First-principles data

Within DFT (r2SCAN), a neutral Ga vacancy in Ga2Al2SnO8 (C2/m) (39-atom cell) is found to have a total spin magnetic moment of the cell of 3 Bohr magnetons and a largest atomic spin magnetic moment of 0.809 Bohr magnetons.
I at the Se position in 2H-CrSe2 (doped with 25% iodine and biaxially strained by +1% in the (0001) plane) was studied in rev-vdW-DF2, where its total spin magnetic moment of the cell equals 1 Bohr magnetons and its largest atomic spin magnetic moment equals 1.042 Bohr magnetons.